Simulation summary

Task: estimate the r2SCAN+rVV10 result for the band of the wag of NH2 bonded to Hf and Si (one mode per cell) at the reacting site after the step N-Hf(NH2)(NMe2)2* + NH3 → N-Hf(NH2)2(NMe2)* + HNMe2 (earlier: Hf(NMe2)4 binds at N-H and loses NMe2 as HNMe2, then NH3 replaces the grafted group's NMe2 with NH2, releasing HNMe2) on β-Si3N4(0001) surface terminated with 6.0 NH2 and 6.0 NH per nm² (1.5 nm² surface cell) (remark: such values missed their lab check in r2SCAN+rVV10; the product may have lower forms).
Answer: harmonic normal-mode frequency 810 1/cm

Task: estimate the PBEsol ΔSCF on r2SCAN+rVV10 geometries result for an S atom (in F4S, which has no bond to the surface; bonded to 4 F) of reacted SF6 (split into F4S (with no bond to the surface) and 2 × F (on Si)) on Si(100)-(2×1), with one NH2 and one H on each dimer, and every NH2 on the same side of the row (coverage 0.85 per nm²) (remark: not checked against measurements; other products may be lower; less sure, as electrons probably drifted into a level that the hole pulls down; a charge-transfer final state, so the main line may lie higher).
Answer: S 2p3/2 XPS peak shift in binding energy, referenced to S with 6 bonded F neighbours in SF6 vapour -5.69 eV

Task: estimate the HSE06 hybrid DFT result for oxygen interstitial near the heterointerface of an amorphous Al2O3 film on amorphous In3GaZn2O8 (3.6 Å into the amorphous Al2O3 from interface 1, bonded to 1 Al + 1 In + 1 O at charge +1, bonded to 3 Al at charge -2) (remark: one site in one model; a metastable level; not converged with the cell's size; this method missed its lab check).
Answer: thermodynamic charge-state transition energy (0/-1) measured from the valence band top of amorphous In3GaZn2O8 1.91 eV, depth of the (0/-1) defect level below the conduction band edge of amorphous In3GaZn2O8 0.35 eV, thermodynamic charge-state transition energy (0/-1) measured from the valence band top of amorphous Al2O3 1.91 eV, depth of the (0/-1) defect level below the conduction band edge of amorphous Al2O3 3.52 eV, thermodynamic charge-state transition energy (-1/-2) measured from the valence band top of amorphous In3GaZn2O8 1.67 eV and depth of the (-1/-2) defect level below the conduction band edge of amorphous In3GaZn2O8 0.59 eV

Q: What does LAK on r2SCAN geometries give for an O atom (bonded to 4 Ga at 1.87 to 2.22 Å) in amorphous In-Ga oxide (In:Ga = 1:2) (defect-free, quenched sample 7) (remark: such values missed their lab check; a learned potential made the glass)?
A: The electric quadrupole coupling constant C_Q of the O-17 nucleus is 2.45 MHz.